Calculated properties

PBEsol run on HfSSe, sheet, +0.8% biaxial strain in its plane finished: ionisation energy = 5.9 eV
PBE run on ordered TiS1.5Se0.5, 2D sheet, uniaxial strain of -1% parallel to the shortest primitive vector (remark: doubtful) finished: ionisation energy = 6.3 eV
PBEsol run on GeSb2S2Te2, 2D sheet (remark: doubtful) finished: ionisation energy = 5.2 eV
HSE03 run on Sb2Te3 (antimony tritelluride), 2D sheet, +1.5% in-plane biaxial strain finished: ionisation energy = 5.2 eV
HSE06 run on PtAsF, 2D sheet (remark: doubtful) finished: ionisation energy = 6.8 eV
HSE06@PBE run on GaS (gallium(II) sulfide), 2D sheet, +1.5% in-plane biaxial strain finished: ionisation energy = 6.7 eV
RPBE run on MoS2 (molybdenum(IV) sulfide), 2D sheet finished: ionisation energy = 5.8 eV
HSE06 run on GeBi2SeTe3, 2D sheet (remark: doubtful) finished: ionisation energy = 5.3 eV
HSEsol run on ordered Mo0.25W0.75Se2, 2D sheet, in the MoW3S8 lattice finished: ionisation energy = 5.5 eV
PBE run on GeS (germanium monosulfide), 2D sheet finished: ionisation energy = 4.9 eV
HSE06@PBE run on Sb2Te2Se, sheet, +2% biaxial strain in its plane finished: ionisation energy = 5.2 eV
WC run on BiSbTe3, sheet, +1.5% biaxial strain in its plane finished: ionisation energy = 5.1 eV
PBEsol run on InS, sheet, +0.75% uniaxial strain in its plane, at right angles to a shortest lattice vector finished: ionisation energy = 6.4 eV
LDA run on Mo2S3Se, sheet, +1.2% biaxial strain in its plane (remark: doubtful) finished: ionisation energy = 6.1 eV
HSE06 run on CrSBr (chromium sulfur bromide), 2D sheet, -2.4% in-plane uniaxial strain perpendicular to the shortest lattice vector finished: ionisation energy = 7.0 eV
HSEsol run on SbBiSeTe2, 2D sheet (remark: doubtful) finished: ionisation energy = 5.6 eV
PBEsol+D3 run on ordered InSe0.5S0.5, 2D sheet, ε_yy = +4%, other strain components zero, y in-plane and ⊥ shortest lattice vector finished: ionisation energy = 6.0 eV
r2SCAN run on CdH2O2, 2D sheet finished: ionisation energy = 4.7 eV
PBE run on Ge3S4Se2, 2D sheet, in the Sn3S4Se2 lattice (remark: doubtful) finished: ionisation energy = 6.3 eV
r2SCAN run on ordered In0.5Ga0.5S, 2D sheet (remark: doubtful) finished: ionisation energy = 6.4 eV
LDA run on SnZrS4, 2D sheet, +1% in-plane biaxial strain finished: ionisation energy = 6.7 eV
PBEsol run on SnO (stannous oxide), 2D sheet, uniaxial strain of +0.5% parallel to the shortest primitive vector finished: ionisation energy = 5.5 eV
RPBE run on CoCl2 (cobalt dichloride), 2D sheet finished: ionisation energy = 6.4 eV
r2SCAN run on Bi2Se2Te, 2D sheet finished: ionisation energy = 6.1 eV
PBEsol run on Na2H6SnO6, sheet finished: ionisation energy = 6.0 eV
PBE0@PBE run on BiPb3Sb5Te12, 2D sheet finished: ionisation energy = 5.7 eV
LDA run on ordered W0.5Mo0.5Se0.5STe0.5, 2D sheet (remark: doubtful) finished: ionisation energy = 6.2 eV
LAK run on GaP (gallium(III) phosphide), 2D sheet finished: ionisation energy = 5.6 eV
HSEsol run on WSe2 (tungsten diselenide), 2D sheet finished: ionisation energy = 5.6 eV
HSE06@PBE run on Ga3P2N, 2D sheet finished: ionisation energy = 5.3 eV
PBE run on Hf3Se5S, 2D sheet, +0.8% in-plane biaxial strain finished: ionisation energy = 5.7 eV
HSE06 run on SnGeRhVTe6, sheet, +2.4% biaxial strain in its plane (remark: doubtful) finished: ionisation energy = 5.5 eV